First-principles data

[DFT (PBEsol)] Mn2IrN (space group P-6m2): bulk modulus = 366 GPa
[r2SCAN meta-GGA] Na3InP2O8 (space group C2/m), Se_O (site 3 of 3), 1 in 24: substitutional energy = 4.18 eV